At the MS1 level, the AsLa2Se (001) surface (I41/amd) (9.1 Å film) shows a computed energy band gap of 0.0 eV.
At the HSE06 level, the AlCoHf (10-10) surface (P-62m) (11.8 Å film) shows a computed energy band gap of 0.0 eV.
According to HSE06, a (110) film of CaScZnGa (about 7 Å thick, with La for the outermost Ca) has a computed energy band gap of 0.0 eV.
At the HSE06 level, the Mn2Si2Y (100) surface (I4/mmm) (5.8 Å film) shows a computed energy band gap of 0.0 eV.
At the HSE06 level, the (010) surface of calcium metavanadate (CaV2O6) (C2/c) (9.8 Å film) shows a computed energy band gap of 4.8 eV.
At the HSE06 level, the CaNiO3 (100) surface (I4/mcm) (7.6 Å film) shows a computed energy band gap of 0.0 eV.
According to PBEsol+DMFT, Tl2RuCl2Br4 (C2/m) has a computed energy band gap of 0.0 eV.
According to HSE12+SOC, the (110) surface of Ti2NbCN2 (I4mm) (10.7 Å film) has a computed energy band gap of 0.0 eV.